Compound  Symmetry  Functional  Remark  Energy of mixing from HgZn3Se4 and HgZn3Te4 in the Cm structure [meV/atom]
HgZn3Te3Se  Cm  revPBE  doubtful: it includes the strain energy of another functional's geometry  13.01